With PBEsol, we obtain for Rh6Pt in C2/m (+0.8% uniaxial strain along [010]) an atomic volume of 13.8 Å3/atom.
Calculations on calcium magnesium gold phosphide (Ca3Mg2Au2P4) in #164 with r²SCAN yield a calculated E_gap of 0.00 eV.
With PBEsol, we obtain for lanthanum samarium rhodium silicide (LaSmRh4Si4) in #65 (under biaxial strain of -0.5% in the (010) plane) an atomic volume of 16.7 Å3/atom.
With WC, we obtain for the Mn-Ru-Ga compound Mn2RuGa in #123 (remark: not the ground state) an orbital magnetic moment of the most magnetic element of 0.034 Bohr magnetons.